According to r²SCAN+rVV10, trigonal F6 In1 Mo1 Zn1 (No. 149) has a hole mass (harmonic mean over directions) of 2.779 m_e and a largest spin moment on one atom of 1.987 μB. At the WC level, orthorhombic Ba1 O3 Sr2 (No. 71) (remark: doubtful) shows a hole mass (harmonic mean over directions) of 1.261 m_e. At the DFT-r2SCAN level, rhombohedral Al1 Cu1 O6 Si2 (No. 155) (remark: doubtful) shows a hole mass (harmonic mean over directions) of 3.102 m_e. At the DFT-PBEsol level, orthorhombic Ca1 Ga2 Se2 Te2 (No. 66) (remark: doubtful: two programs disagree under PBEsol) shows a hole mass (harmonic mean over directions) of 0.501 m_e. At the DFT (LDA) level, trigonal Be2 Pb1 Te4 Zn1 (No. 156) shows a hole mass (harmonic mean over directions) of 0.415 m_e. According to DFT-r2SCAN, K2Zn2PAs (P-6m2) has a hole mass (harmonic mean over directions) of 0.173 m_e. At the DFT-r2SCAN level, CsInZrF6 (C2) (remark: doubtful: it relaxed to a cell whose proportions differ from the given one's by over 8%) shows a hole mass (harmonic mean over directions) of 4.962 m_e. At the MVS level, monoclinic Ba2 Ca1 Mg1 Se6 Zn2 (No. 12) shows a hole mass (harmonic mean over directions) of 0.604 m_e. At the DFT (LDA) level, monoclinic Ca1 Hf1 Mg1 N4 Zr1 (No. 10) shows a hole mass (harmonic mean over directions) of 0.390 m_e and an energy of mixing from Mg2HfZrN4 and Ca2HfZrN4 in the P2/m structure of 39.04 meV/atom. At the DFT (LDA) level, hexagonal H1 Te1 Y1 (No. 194) shows a hole mass (harmonic mean over directions) of 0.201 m_e. At the DFT (LDA) level, trigonal Cd1 S3 Zn2 (No. 156) (biaxial ε_∥ = +1.6%, (11-20) plane) shows a hole mass (harmonic mean over directions) of 0.403 m_e, an energy relative to the unstrained cell of 4.302 meV/atom and a mean in-plane stress, positive in tension of 2.131 GPa. At the BEEF-vdW level, rhombohedral Al1 In2 N7 Sc4 (No. 160) shows a hole mass (harmonic mean over directions) of 0.547 m_e.